DFT results

| Crystal | Space group | Case | Theory | m_e* [m_e] |
|---|---|---|---|---|
| Ba2MnP2O8 | C2/m | +1.6% biaxial strain in the (001) plane, other dimensions held | DFT-HSE06 | 0.86 |